Calculated properties

formula, space group, method, remark, bulk modulus [GPa]
HgNa2SiS3Te, "Cm, no. 8", MACE-MPA-0 (machine-learned potential), -, 15
InAgAu2, "I4/mmm, no. 139", PET-OMat-S (machine-learned potential), -, 94
SnAg2Mg, "P4/mmm, no. 123", PET-OMAD-S (machine-learned potential), -, 71
zinc tantalate (ZnTa2O6), "Imm2, no. 44", MACE-MPA-0 (machine-learned potential), -, 171
AuMn3N, "P-4m2, no. 115", MACE-MPA-0 (machine-learned potential), doubtful, 126
GaInCu2Se3S, "Cm, no. 8", DFT-PBEsol, -, 71
GaInZnTe4, "I-4, no. 82", DFT-PBEsol, -, 33
Mg2Si2PSb3, "C2, no. 5", DFT-PBEsol, -, 52
potassium hexafluororuthenate(V) (KRuF6), "P312, no. 149", SevenNet-0 (machine-learned potential), -, 11
Cu2Ti, "P6/mmm, no. 191", DFT-HSE06, -, 137
Al2IrRu3Ti2, "P4/mmm, no. 123", DFT-PBEsol, -, 235
In6Te5S, "Cm, no. 8", HSE06+D3(BJ), -, 28
NiYSi, "P4/nmm, no. 129", PET-OMat-S (machine-learned potential), -, 98
SnCsSb, "R3m, no. 160", PET-OMat-S+D3(BJ) (machine-learned potential), -, 23
B7N5P2, "I-4m2, no. 119", PET-OMat-S+D3(BJ) (machine-learned potential), -, 273
LiRhSe2, P-3m1, PET-OMat-S (machine-learned potential), -, 55